{"compound": "AgBSe2", "space_group": "I-42d", "method": "GGA-PBEsol", "direction-averaged optical dielectric constant": 9.376, "static refractive index n(0) averaged over directions": 3.062}
{"compound": "Tl3Ga3SeS2Te3", "space_group": "P1", "method": "r2SCAN+D3(BJ)", "remark": "without LO-TO splitting", "top zone-centre optical mode [cm-1]": 343}
{"compound": "FeMoAl", "space_group": "P-3m1", "method": "GGA-PBEsol", "remark": "not the ground state", "average volume per atom [Å^3/atom]": 13}
{"compound": "LiIrS2", "space_group": "R-3m", "method": "HSE", "crystal density [g cm⁻³]": 6.830, "nearest-neighbor distance averaged over all atoms [angstrom]": 2.457, "lattice constant a [angstrom]": 3.586, "cell parameter along the c axis [angstrom]": 17.25, "mean bond length between the Li site and its 6 nearest neighbours [angstrom]": 2.672}